Computed values

Q: What does PBEsol give for orthorhombic samarium(III) sulfide (space group No. 62)?
A: The density of states within about 0.4 eV of the Fermi energy is 2.832 states/eV per atom, the spin polarisation near the Fermi level is 95.69 % and the largest on-site spin moment is 5.256 μ_B.

Q: What does r2SCAN give for Bi substituting for Pb in PbO (space group I4/m) (1 in 12) (remark: doubtful: it includes the strain energy of another functional's geometry)?
A: The energy of substitution is 1.15 eV.

Task: estimate the Stillinger-Weber (force field) result for the (100) surface of Hg2SeTe (space group Pmn21) (13.4 Å film).
Answer: specific surface energy 0.46 J m⁻²

Task: estimate the LDA result for a neutral vacancy on the mercury sublattice (V$_{Hg}$) (site 3 of 3) in tetragonal Cd$_{2}$Hg$_{5}$Te$_{7}$ (space group No. 119) (28-atom cell, from the pure elements) (remark: doubtful: it includes the strain energy of another functional's geometry).
Answer: defect formation energy 2.13 eV

Q: What does rev-vdW-DF2 give for tetragonal ruthenium monoboride (space group No. 109) (remark: doubtful: it includes the strain energy of another functional's geometry)?
A: The formation energy is -0.24 eV/atom.

Q: What does PBEsol give for monoclinic Pd$_{5}$Sn (space group No. 12)?
A: The θ$_{D}$^el is 275.8 K.

Task: estimate the LDA result for tetragonal U$_{2}$Ir$_{2}$Sn (space group No. 127).
Answer: net magnetization 0.31 μB per atom

Task: estimate the PBEsol result for a sulfur-for-selenium substitution (S$_{Se}$) in monoclinic Ga$_{3}$AlSeTe$_{5}$ (space group No. 8) (1 in 5).
Answer: energy of substitution -0.15 eV

Task: estimate the GW (G0W0@r²SCAN) result for orthorhombic KNaO (space group No. 65).
Answer: calculated VBM–CBM gap 2.07 eV

Q: What does rVV10 give for a freestanding sheet of rhombohedral Ta$_{2}$W$_{2}$O$_{11}$ (space group No. 166) (1 layer)?
A: The formation energy is -2.56 eV/atom.

Q: What does rVV10 give for a freestanding sheet of monoclinic Ag$_{2}$BrCl$_{3}$ (space group No. 6) (5 layers)?
A: The energy of cleavage is 0.36 J m⁻².

Task: estimate the LDA result for a slab model of the (111) surface of Ir$_{6}$Al$_{2}$B (about 9 Å thick (on the ordered crystal's own axes), with Ga for the outermost Al).
Answer: density of states within about 0.2 eV of the Fermi energy 0.879 states/eV per atom

Q: What does HSE06 give for a slab model of the (100) surface of CuAsSe$_{2}$ (about 8 Å thick (on the ordered crystal's own axes), with Bi for the outermost As)?
A: The calculated VBM–CBM gap is 0.83 eV.

Q: What does PBEsol give for NbW2Mo (space group F-43m)?
A: The compression modulus is 278 GPa.

Task: estimate the PBEsol result for neutral copper at an interstitial site (Cu$_{i}$) in triclinic GaAl$_{2}$N$_{2}$As (space group No. 1) (24-atom cell, from the pure elements).
Answer: defect formation energy 2.03 eV

Q: What does HSE06 give for the (110) cubic Sr$_{2}$AuSb surface (space group No. 225) (11.0 Å film)?
A: The ionization potential is 3.31 eV.

Q: What does HSE06 give for the (110) tetragonal MgPt$_{8}$ surface (space group No. 139) (5.9 Å film)?
A: The calculated VBM–CBM gap is 0.00 eV.

Task: estimate the rVV10 result for a neutral At vacancy in AlSeAt (space group C2/m) (36-atom cell).
Answer: average outward displacement of the defect's nearest neighbors -0.115 Å and maximum atomic displacement in the host lattice 0.217 Å

Task: estimate the HSE06@PBE result for an ultrathin sheet of Sb4SSeTe4 (space group Cm) (thickness 1 layer).
Answer: calculated E$_{g}$^dir 1.201 eV

Task: estimate the PET-MAD-S 1.6+D3(BJ) (machine-learned potential) result for a freestanding sheet of monoclinic Sn$_{2}$Mo$_{2}$S$_{5}$Se$_{3}$ (space group No. 8) (1 layer).
Answer: formation energy -0.45 eV/atom

Q: What does PET-OMat-S (machine-learned potential) give for hexagonal Zr$_{6}$CuTe$_{2}$ (space group No. 189)?
A: The V/N is 21.7 Å^3/atom.

Task: estimate the optB88-vdW result for a chlorine-for-sulfur substitution (Cl$_{S}$) (site 3 of 4) in monoclinic NbWS$_{2}$Se$_{2}$ (space group No. 8) (1 in 8) (remark: doubtful: the average over energy may be far from the value at the Fermi level itself, and can even change the other way).
Answer: density of states within about 0.4 eV of the Fermi energy 0.386 states/eV per atom

Task: estimate the LDA result for a lead-for-gallium substitution (Pb$_{Ga}$) in rhombohedral CuGaSn$_{2}$O$_{6}$ (space group No. 146) (1 in 4) (remark: doubtful: it includes the strain energy of another functional's geometry).
Answer: energy of substitution 2.62 eV

Task: estimate the PBEsol result for a hydrogen-for-oxygen substitution (H$_{O}$) (5-fold site) in tetragonal tristrontium silicate (space group No. 130) (1 in 20) (remark: doubtful).
Answer: energy of substitution 6.10 eV

Q: What does r2SCAN give for a germanium-for-indium substitution (Ge$_{In}$) in rhombohedral ScInMn$_{2}$O$_{6}$ (space group No. 146) (1 in 4)?
A: The total magnetic moment per cell is 33 μ_B and the largest on-site spin moment is 4.175 μ_B.

Q: What does vdW-DF3-opt1 give for hexagonal BaHfAu$_{2}$Ga$_{2}$ (space group No. 187) (remark: doubtful: it includes the strain energy of another functional's geometry)?
A: The formation energy is -0.62 eV/atom.

Q: What does BEEF-vdW give for a neutral vacancy on the platinum sublattice (V$_{Pt}$) in tetragonal FePtNi$_{2}$ (space group No. 123) (32-atom cell)?
A: The density of states within about 0.4 eV of the Fermi energy is 0.904 states/eV per atom, the spin polarisation near the Fermi level is -59.57 %, the total magnetic moment per cell is 37.63 μ_B and the largest on-site spin moment is 3.051 μ_B.

Q: What does PBEsol give for the (100) orthorhombic Ga$_{5}$NAs$_{4}$ surface (space group No. 44) (7.7 Å film)?
A: The specific surface energy is 0.58 J m⁻².

Task: estimate the PBEsol result for the (110) surface of NbCu2Zn3 (space group P4/mmm) (6.0 Å film).
Answer: specific surface energy 1.80 J m⁻²

Task: estimate the PET-OMat-S (machine-learned potential) result for a neutral C vacancy (next to 3 Si and 1 W) in WTiSi3C5 (space group P3m1) (40-atom cell, from the pure elements).
Answer: defect formation energy 1.70 eV

Task: estimate the rev-vdW-DF2 result for Al2Ga2TeSeS2 (space group Cm) (remark: doubtful).
Answer: CBM effective mass 0.39 mₑ

Task: estimate the PBEsol result for an yttrium-for-lanthanum substitution (Y$_{La}$) in orthorhombic CaLaPdCu (space group No. 38) (1 in 6).
Answer: energy of substitution -0.14 eV